{"compound": "SrZrO3 with the perovskite structure", "system": "(111) film at 0% biaxial strain, space group Pnma, pseudocubic axes a ≤ b ≤ c", "method": "PBEsol on r²SCAN+rVV10 geometries", "remark": "not checked against measurements", "average Born effective charge of O along the a axis [e]": -2.80, "average O Born charge Z* parallel to b [e]": -2.82, "average c-axis Born charge of oxygen [e]": -2.82}
{"compound": "4H-silicon carbide", "system": "silver interstitial (Ag_i), net spin 1 μB at charge 0 and 0 μB at charge -1, in a metastable form at charge 0", "method": "DD-r²SCAN + one-dimensional multiphonon theory with HSE06 coupling", "remark": "one charge is never the lowest (negative U); such values missed their lab check badly, and real capture can be far faster", "direct multiphonon-emission cross section for conduction-band electron capture at room temperature, q = 0 [cm²]": 1.8e-17}
{"compound": "clean (110) facet of Mo", "system": "reaction [O]* + MoO2Cl2 → Cl* + [O]MoO2Cl* at a full inhibitor layer of pivalic acid (bound by tBuCOOH → C5H9O* + O* + ½ H2; 2.6 per nm²), 1.54 nm² cell", "method": "optB88-vdW//r²SCAN+rVV10", "remark": "not checked against measurements; the top may be a constrained point on the way into the layer", "apparent activation energy relative to the separated reactants [eV]": -0.28}
{"compound": "Ba-doped SrTiO3 perovskite (4 Ba replacing Sr per 8 f.u.)", "system": "one quasi-random cell, (001) film at -3% biaxial strain, space group P42mc, pseudocubic axes a ≤ b", "method": "DFT (PBEsol)", "remark": "the same calculation in r2SCAN+rVV10 missed its lab check; for one orientation of the dopants; the cell is polar, so this may be a frozen ferroelectric's response; r2SCAN+rVV10 missed a lab check of how strain shifts anatase's soft mode; omits the quantum motion that keeps real SrTiO3 non-polar", "soft-mode frequency (E ∥ a) [cm^-1]": 171, "frequency of the soft mode polarized along b [cm^-1]": 171, "frequency of the soft mode polarized along c [cm^-1]": 160, "relative contribution of the soft mode to the lattice dielectric constant along a": 0.12, "fraction of the b-axis ionic permittivity due to the soft mode": 0.12, "soft-mode fraction of the ionic dielectric tensor component ε_ion,cc": 0.37}
{"compound": "a 3-atom Al cluster on Rh(111)", "system": "lowest flat-lying form", "method": "DFT (PBEsol)", "shortest Al-Al distance in the cluster [Å]": 2.79, "min. distance to a surface rhodium atom [Å]": 2.40, "Bader net charge on the supported cluster (positive = electron-deficient) [e]": 3.49, "net Hirshfeld spin moment of the cluster [μ_B]": 0.0, "cluster–support adhesion energy, E_adh (gas-phase cluster fixed in the adsorbed geometry as reference, positive for binding) [eV]": 10.64}
{"compound": "beryllium–iridium neutral-atom pair in isolation", "system": "lowest electronic state found, relative to the separate atoms", "method": "scalar-relativistic CCSD(T)", "remark": "not checked against measurements; lacks spin-orbit coupling, which matters here", "potential energy of interaction with the atoms 1.3 Å apart [eV]": 6.482, "potential energy of interaction with the atoms 1.4 Å apart [eV]": 2.637, "potential energy of interaction with the atoms 1.5 Å apart [eV]": 0.232}
{"compound": "amorphous In-Zn-O with In:Zn = 5:1", "system": "10 O atoms (those within 4 Å of the defect) at an O vacancy (charge +2; the missing O was bonded to 3 In; nearest metals In at 2.0 Å, In at 2.3 Å, In at 2.7 Å, In at 3.2 Å and In at 3.3 Å)", "method": "DFT (r2SCAN)", "remark": "not checked against measurements; a learned potential made the glass; without the cell's charged background, about 0.2 eV higher per unit of positive charge", "initial-state contribution to the mean oxygen 1s binding-energy shift from the same atoms in the absence of the defect [eV]": 0.31}
{"compound": "initially clean amorphous InGaZnO4 after adsorption of 12.0 HBr/nm²", "system": "1.16 nm² cell", "method": "r²SCAN+rVV10", "remark": "a rebuilt layer, which a real surface needn't reach; from a provisional projection; one patch of a glass that a learned potential made", "avg. ICOHP(Ga–O) before modification (intact back bonds, lifted surface Ga bound to 1 added Br) [eV]": -5.90, "average ICOHP(Ga–O) after modification over the back bonds that remain intact for a lifted surface Ga bound to 1 added Br [eV]": -5.51}
{"compound": "gas-phase dissociative ionization e⁻ + BH2(OMe) → BH2 + OCH3⁺ (rearranged) + 2 e⁻", "method": "r²SCAN-D4//ωB97X-D3(BJ)", "remark": "not checked against measurements", "thermochemical threshold at 0 K [eV]": 13.11}
{"compound": "Ca-doped SrTiO3 perovskite (1 Ca replacing Sr per 8 f.u.)", "system": "stress-free, space group P1, pseudocubic axes a ≤ b ≤ c", "method": "PBEsol on r²SCAN+rVV10 geometries", "remark": "not checked against measurements", "average Born effective charge of Ti along the a axis [e]": 7.06, "average Ti Born charge Z* parallel to b [e]": 7.05, "average c-axis Born charge of titanium [e]": 7.23, "average Born effective charge of O along the a axis [e]": -3.19, "average O Born charge Z* parallel to b [e]": -3.19, "average c-axis Born charge of oxygen [e]": -3.27}
{"compound": "B2H6 on θ = 0.25 ML O (hcp hollows, 2×2) on Ru(0001)", "system": "coverage 0.99 per nm², intact", "method": "vdW-DF2", "remark": "at best metastable, as a reacted form is lower in r2SCAN+rVV10", "d_min(H_ads-Ru_surf) [Å]": 1.99}
{"compound": "bare AlN(10-10) surface", "system": "C atom (in C4H12NSi; bonded to 3 H and N; one of 2 alike) of reacted SiMe2(NMe2)2 (split into C4H12NSi (on Al and N) and C2H6N (on Al)), coverage 1.08 per nm²", "method": "r²SCAN ΔSCF on r²SCAN+rVV10 geometries", "remark": "not checked against measurements; other products may be lower", "C 1s core-electron binding energy shift (ΔCEBE) from C with 3 H and one N as bonded neighbors in an isolated Me2Si(NMe2)2 molecule [eV]": -0.07, "initial-state component of the C 1s chemical shift with respect to C with one N and 3 H neighbours in bis(dimethylamino)dimethylsilane vapour [eV]": 1.24, "screening contribution to ΔBE(C 1s) relative to C bonded to 3 H and N in gaseous (CH3)2Si[N(CH3)2]2 [eV]": -1.31}